Simulation summary

[r²SCAN+rVV10] CsInNbCl6 (C2/c): depth of the opposite-spin VBM below the overall VBM = 1.27 eV, opposite-spin CBM relative to the overall CBM = 0.47 eV
[r²SCAN+rVV10 shifted to the HSE06 gap] Ga2SbTe4Cl7 (P21/c): static index of refraction (electronic only) = 2.42, high-frequency dielectric constant ε_∞ = 5.87, real refractive index (589 nm) = 2.69, double refraction at long wavelengths = 0.273, birefringence at a wavelength of 589 nm = 0.238, energy at which direct absorption first reaches 1 per micrometre = 1.92 eV
[DFT-r2SCAN] Sr2PdGe3 (Fmmm): unscreened free-electron (Drude) plasma energy = 3.08 eV, minimum Drude plasma frequency over polarization directions = 1.87 eV, lowest plasmon energy ħω_pl = 12.66 eV, solar absorptance α_s (opaque) = 56 %, T_vis of a 10 nm film = 36 %, hyperbolic spectral bandwidth Δ(ħω) = 0.12 eV
[r²SCAN+rVV10 shifted to the HSE06 gap] C8H24AsInSi2 (P-1): static index of refraction (electronic only) = 1.75, high-frequency dielectric constant ε_∞ = 3.05, real refractive index (589 nm) = 1.79, double refraction at long wavelengths = 0.019, birefringence at a wavelength of 589 nm = 0.021, Abbe number = 27